Computed values

formula	symmetry	theory	bulk modulus K [GPa]
Sc$_3$RuGa$_2$Zn$_3$	P-62m	DFT-r2SCAN	96